[r²SCAN+rVV10] Ta_6 on fully CH₃-terminated Si(111) (one CH₃ on each top Si atom), lowest form found, unreacted with the surface (remark: this method missed its lab check): E_f/atom, referenced to the bulk metal = 3.40 eV, E_bind per atom, free-atom reference (positive = stable) = 4.90 eV
[DFT (PBEsol)] 2-atom Cu cluster on TiN(111), with a full layer of O in the places of the next N, and H on one O in three, lowest form found, unreacted with the surface (remark: the same calculation in r2SCAN+rVV10 missed its lab check; an idealized termination): E_f/atom, referenced to the bulk metal = 2.14 eV, E_bind per atom, free-atom reference (positive = stable) = 1.93 eV
[rev-vdW-DF2] Ru_3 supported on α-cristobalite SiO₂(101) at a surface NH₂ coverage of 4.9 nm⁻², lowest form found, unreacted with the surface (remark: the same calculation in r2SCAN+rVV10 missed its lab check; may include a change of the surface itself; rests on an intact structure that is metastable against reacting with the surface; a cluster changed between flat and heaped in this method; the surface is metastable, as it has a lower form): E_f/atom, referenced to the bulk metal = 3.88 eV, E_bind per atom, free-atom reference (positive = stable) = 3.28 eV
[DFT (PBEsol)] 5-atom Ru cluster on the bare m-HfO₂(1̄11) surface, lowest form found, unreacted with the surface (remark: the same calculation in r2SCAN+rVV10 missed its lab check): E_f/atom, referenced to the bulk metal = 2.58 eV, E_bind per atom, free-atom reference (positive = stable) = 5.19 eV, energy to split into supported clusters of 3 and 2 atoms = 3.73 eV
[r²SCAN+rVV10] a 2-atom Au cluster on a free monolayer of MoS2, with one top S in 16 missing, lowest form found, unreacted with the surface (remark: this method missed its lab check): E_f/atom, referenced to the bulk metal = 0.98 eV, E_bind per atom, free-atom reference (positive = stable) = 2.83 eV